DFT results

formula & space group & case & functional & remark & result \\
\hline
La-substituted wurtzite GaN (16.7% cation-site substitution) & - & (0001) epitaxial film, -1% biaxial strain, alloy modeled by one Ga$_{40}$La$_{8}$N$_{48}$ SQS & DFT (PBEsol) & not checked against measurements & longitudinal acoustic velocity along c (open circuit) 6.71 km s⁻¹ \\
Ia-3 In$_{2}$O$_{3}$ containing 1.9×10²¹ Nb atoms/cm³ in place of 6.25% of the In atoms & - & periodic array of neutral dopants, site beside 6 O, at the undoped r2SCAN lattice, site symmetry 2 & DFT (r2SCAN) & not checked against measurements; another form is close in energy, and other methods may prefer it & average distance from Nb to its nearest neighbors 2.073 Å; length of the shortest bond to niobium 1.994 Å; maximum nearest-neighbor (NN) distance d$_{max}$ of Nb 2.207 Å; displacement of the Nb atom from its ideal lattice site 0.04 Å; supercell magnetic moment per dopant atom 0.88 μ_B; average first-shell distance around the replaced atom in the undoped lattice 2.189 Å \\
gas-phase EI fragmentation pathway HfF$_{2}$Cl$_{2}$ + e⁻ → HfFCl$_{2}$ + F⁺ + 2e⁻ & - & - & PBE0-D3(BJ)//ωB97X-D3(BJ) & not checked against measurements & thermochemical threshold at 0 K 24.16 eV \\
titanium disilicide (TiSi$_{2}$) & Fddd, #70 & single Si self-diffusion hop by the vacancy mechanism, hop distance 2.67 Å, Δx, Δy, Δz = 0, 0.32, 0 (fractional), lattice parameters ordered a < b < c & PBEsol + a wind-force scattering model & the same calculation in r2SCAN missed its lab check; its sign is often wrong in transition metals & wind effective valence times resistivity, K, with the current parallel to the atomic jump (negative sign for a wind force along the electron flow) -91 μΩ·cm \\
surface-hydroxylated m-HfO$_{2}$(-111) (2.3 OH_t and 2.3 OH_br per nm²) & - & surface O atom (bonded to 2 Hf, and to Hf of the adsorbate; 0.7 Å below the adsorbate-free surface's top heavy atom) beside the adsorbed product of the step (O)2Hf(NEtMe)2* + H2O → (O)2Hf(NEtMe)(OH)* + HNEtMe (earlier: Hf(NEtMe)4 binds at O-H and loses NEtMe as HNEtMe, then the grafted group loses NEtMe as HNEtMe to another O-H), surface concentration Γ = 0.76 nm⁻² & r2SCAN on r2SCAN+rVV10 geometries & the product may have lower forms & atoms-in-molecules (AIM) charge on O in the ground state -1.31 e; final-state partial charge on O from Bader analysis, including the charge of the core hole -0.79 e \\
Li atom dissolved interstitially in amorphous W$_{2}$N & - & initially placed in the largest voids and relaxed, averaged over sites & DFT (r2SCAN) & not checked against measurements; a learned potential made the glass; the glass settled further at some sites & E$_{sol}$ vs. bulk Li -0.99 eV \\
AlN(0001) with 3/4 ML NH$_{2}$ and 1/4 ML NH$_{3}$ on the top-layer Al atoms & - & reaction N-H* + Ru(cymene)(chd) → N-Ru(chd)(cymene·H)* (Ru(cymene)(chd) = (1,3-cyclohexadiene)(p-cymene)ruthenium), lateral cell area: 1.00 nm² & r2SCAN+rVV10 & not checked against measurements; the path runs on past a lower product; the polar slab has an unscreened field & ΔE$_{rxn}$ (separated reactants → adsorbed products) 1.34 eV \\
amorphous In-Ga-Zn-O (In:Ga:Zn = 3:1:2) & - & Zn atom (neighbours O at 1.94, 2.04, 2.16 and 2.21 Å; H at 1.66 Å; nearest metal Zn at 2.90 Å; 1.66 Å from the defect) at interstitial H (charge -1; as H on metal; nearest metals Zn at 1.7 Å, In at 2.0 Å, Ga at 2.9 Å, Zn at 2.9 Å and Zn at 3.2 Å) & LAK ΔSCF on r2SCAN geometries & not checked against measurements; a learned potential made the glass; usually not the lowest form at this charge; without the cell's charged background, about 0.2 eV higher per unit of positive charge & Zn 2p binding energy relative to the average for zinc in the defect-free film 0.27 eV \\
Y + Cd system (two neutral atoms in free space) & - & lowest-energy state found, with respect to the isolated atoms & scalar-relativistic MP2 & not checked against measurements & interaction energy at a separation of 3 Å 0.007 eV \\
quartz (silicon(IV) oxide) & P3$_{2}$21, #154 & Si-site Mg (MgSi), μ$_{tot}$(q = -1) = 1 μB, μ$_{tot}$(q = -2) = 0 μB & DFT (r2SCAN) & such values missed their lab check & ΔE$_{rel}$ at q = -1, initial geometry q = -2 0.64 eV; Huang-Rhys parameter for charge state -1, from the relaxed geometry of charge state -2 11; effective phonon frequency ħΩ for charge state -1 in the -1/-2 configuration coordinate diagram 36 meV; ΔE$_{rel}$ at q = -2, initial geometry q = -1 0.70 eV; Huang-Rhys parameter for charge state -2, from the relaxed geometry of charge state -1 12; effective phonon frequency ħΩ for charge state -2 in the -1/-2 configuration coordinate diagram 40 meV \\
CH3CH2C adsorbed on Ir(211) & - & - & rev-vdW-DF2 & this method missed its lab check & formation energy w.r.t. CH$_{4}$(g) + H$_{2}$(g) 1.25 eV \\
amorphous InGaZnO4 & - & In atom (bonded to 5 O and 1 H; to 5 O without the defect; 2.39 Å from the defect) at an O vacancy holding two H (charge +2; as one H on metal and a hydroxyl; the missing O was bonded to 1 In, 1 Ga and 1 Zn; nearest metals Ga at 1.8 Å, In at 2.4 Å, Zn at 2.5 Å, Zn at 3.0 Å and Ga at 3.6 Å) & HSE06 on r2SCAN geometries & such values missed their lab check, which had only other elements; a learned potential made the glass & ¹¹⁵In nuclear quadrupole coupling constant (C_Q) -345 MHz \\
amorphous In-Ga-Zn-O (In:Ga:Zn = 1:4:1) & - & O atom (neighbours Ga at 1.87 Å (which has 4 O), Ga at 1.91 Å (4 O), Ga at 1.95 Å (4 O); 2.6 Å from the defect) at an O vacancy (charge +1; the missing O was bonded to 3 Ga; nearest metals Ga at 1.7 Å, Ga at 2.0 Å, Ga at 2.1 Å, Ga at 2.8 Å and Ga at 3.4 Å) & LAK on r2SCAN geometries & not checked against measurements; a learned potential made the glass; this form is never the stable one in HSE06 & Fermi contact coupling A$_{iso}$ of ¹⁷O -45.0 MHz; smallest-magnitude principal value of the ¹⁷O hyperfine tensor -36.9 MHz; ¹⁷O hyperfine coupling A$_{yy}$ (intermediate-magnitude principal value) -37.0 MHz; principal ¹⁷O HFCC (largest in magnitude) -61.1 MHz \\
atomic chlorine adsorbed as a layer on Si-terminated Mo$_{3}$Si(110) & - & simulation cell of 1.35 nm² in the surface plane & r2SCAN+rVV10//rev-vdW-DF2 & not checked against measurements; the surface itself rearranges; at best metastable in rev-vdW-DF2; may be far too high, as forms that rebuild the surface were set aside & adsorbate formation energy averaged over the layer, 13.3 nm⁻², with the chemical potential set by Cl$_{2}$(g) -1.45 eV \\
surface step NH$_{3}$* + F* → NH$_{2}$* + HF* on the (110) face of tungsten & - & - & RPBE//rev-vdW-DF2 & a lower minimum lies just before the saddle & activation energy relative to the separately adsorbed reactants 1.12 eV \\
Nb in place of Li at the 180° domain wall on (11-20) in R3c LiNbO3 & - & the Y wall, charge +4, defect at (0.25, 0.25, 0.25) of the non-polar parent's rhombohedral cell, one defect per 82 Å² of wall & r2SCAN+rVV10 & not checked against measurements & intrinsic domain-wall motion barrier (no defect) for the same wall area 0.212 eV \\